According to PET-OMat-S (machine-learned potential), PtCo3Sn2Si2 in Pm has a shear modulus (Hill average) of 53.01 GPa, a Young's modulus (Hill average) of 140.5 GPa, a Poisson's ratio (Hill average) of 0.325, a longitudinal speed of sound in a polycrystal of 4.777 km/s, a transverse speed of sound in a polycrystal of 2.430 km/s and an elastic Debye temperature of 326.0 K.
According to PET-OMAD-S+D3(BJ) (machine-learned potential), InGaS2 in P63mc has a shear modulus (Hill average) of 21.68 GPa, a Young's modulus (Hill average) of 55.36 GPa, an elastic constant C11 of 95.66 GPa, an elastic constant C12 of 34.54 GPa, an elastic constant C13 of 18.07 GPa and an elastic constant C33 of 57.00 GPa.
According to PBEsol+D3, InGaSb2 in P3m1 (remark: doubtful) has a shear modulus (Hill average) of 23.51 GPa, a Young's modulus (Hill average) of 60.87 GPa, an elastic constant C11 of 81.03 GPa, an elastic constant C12 of 37.04 GPa, an elastic constant C13 of 25.89 GPa and an elastic constant C33 of 106.2 GPa.
At the PET-MAD-S 1.6 (machine-learned potential) level, Ga3SbAs2 in Imm2 shows a shear modulus (Hill average) of 36.80 GPa and a Young's modulus (Hill average) of 91.10 GPa.
According to Stillinger-Weber (force field), cubic ordered Zn$_{0.25}$Cd$_{0.75}$S in P-43m has a shear modulus (Hill average) of 38.56 GPa, a Young's modulus (Hill average) of 96.48 GPa, an elastic constant C11 of 107.7 GPa, an elastic constant C12 of 43.07 GPa, an elastic constant C44 of 43.40 GPa and a Poisson's ratio (Hill average) of 0.251.
According to PET-OMat-S (machine-learned potential), SnSi9C2 in Cm has a shear modulus (Hill average) of 59.20 GPa and a Young's modulus (Hill average) of 148.2 GPa.
According to LDA, trigonal LaYO$_{3}$ in P3m1 has a shear modulus (Hill average) of 44.29 GPa, a Young's modulus (Hill average) of 120.6 GPa, an elastic constant C11 of 240.7 GPa, an elastic constant C12 of 156.6 GPa and an elastic constant C13 of 98.86 GPa.
At the GGA-PBEsol level, Tl2Te5 in I4/m shows a shear modulus (Hill average) of 10.19 GPa, a Young's modulus (Hill average) of 25.88 GPa, an elastic constant C11 of 38.03 GPa, an elastic constant C12 of 5.51 GPa, an elastic constant C13 of 9.79 GPa and an elastic constant C33 of 44.18 GPa.
According to PET-OMAD-S (machine-learned potential), trigonal TaNbSi in P3m1 has a shear modulus (Hill average) of 54.23 GPa, a Young's modulus (Hill average) of 146.8 GPa, an elastic constant C11 of 230.4 GPa, an elastic constant C12 of 103.8 GPa, an elastic constant C13 of 145.0 GPa and an elastic constant C33 of 275.9 GPa.
According to WC, sphalerite ZnTe has a shear modulus (Hill average) of 24.38 GPa, a Young's modulus (Hill average) of 63.10 GPa, an elastic constant C11 of 72.15 GPa, an elastic constant C12 of 40.60 GPa and an elastic constant C44 of 32.63 GPa. As measured, it has a shear modulus of 23 GPa (polycrystal, 298 K), a Young's modulus of 61.1 GPa, a C11 of 71.1 GPa (B3, single crystal, 295 K), a C12 of 40.78 GPa (cubic, single crystal, 298 K) and a C44 of 31.2 GPa (cubic).
At the PET-MAD-S 1.6 (machine-learned potential) level, monoclinic YSc$_{2}$InN$_{4}$ in P2/m shows a shear modulus (Hill average) of 120.7 GPa, a Young's modulus (Hill average) of 294.7 GPa, a Poisson's ratio (Hill average) of 0.221, a longitudinal speed of sound in a polycrystal of 7.622 km/s, a transverse speed of sound in a polycrystal of 4.560 km/s and an elastic Debye temperature of 647.2 K.
According to r²SCAN, tetragonal ordered Hf$_{0.5}$Zr$_{0.5}$O$_{2}$ in I-4m2 has a shear modulus (Hill average) of 45.58 GPa, a Young's modulus (Hill average) of 126.7 GPa, an elastic constant C11 of 354.2 GPa, an elastic constant C12 of 107.7 GPa and an elastic constant C13 of 145.1 GPa.
According to PET-OMat-S (machine-learned potential), monoclinic Pd$_{2}$CuAg in C2/m has a shear modulus (Hill average) of 46.22 GPa, a Young's modulus (Hill average) of 124.6 GPa, a Poisson's ratio (Hill average) of 0.348, a longitudinal speed of sound in a polycrystal of 4.329 km/s, a transverse speed of sound in a polycrystal of 2.089 km/s and an elastic Debye temperature of 283.1 K.
At the GGA-PBE level, CuAu-ordered Ga2AsSb in P-4m2 (remark: doubtful) shows a shear modulus (Hill average) of 27.81 GPa, a Young's modulus (Hill average) of 70.66 GPa, an elastic constant C11 of 85.25 GPa, an elastic constant C12 of 33.07 GPa, an elastic constant C13 of 35.34 GPa and an elastic constant C33 of 83.49 GPa.
According to MEAM (force field), MnFe2Ni3 in P2/m has a shear modulus (Hill average) of 38.69 GPa, a Young's modulus (Hill average) of 108.0 GPa, a Poisson's ratio (Hill average) of 0.395, a longitudinal speed of sound in a polycrystal of 5.219 km/s, a transverse speed of sound in a polycrystal of 2.172 km/s and an elastic Debye temperature of 323.5 K.
At the PET-OMAD-S (machine-learned potential) level, Y5Bi3 in P63/mcm shows a shear modulus (Hill average) of 33.91 GPa, a Young's modulus (Hill average) of 85.45 GPa, an elastic constant C11 of 112.9 GPa, an elastic constant C12 of 45.46 GPa, an elastic constant C13 of 27.08 GPa and an elastic constant C33 of 110.4 GPa.